Simulation summary

crystal & symmetry & system & method & remark & surface energy [J/m2] \\
\hline
BaSn2Te3 & P-1 & (010) surface, 20.9 Å film & PET-OMAD-S (machine-learned potential) & - & 0.33 \\
Sn2Ag3Ni3 & #166 & (11-20) surface plane, thickness t = 10.9 Å & r2SCAN+rVV10 & doubtful: it includes the strain energy of another functional's geometry & 1.32 \\
Sc2Ir6B & Fm-3m & (111) surface, 13.8 Å film & LDA & doubtful: it includes the strain energy of another functional's geometry & 3.04 \\
MgCdTe2 & R3m & (11-20) surface, 11.4 Å film & r2SCAN & - & 0.33 \\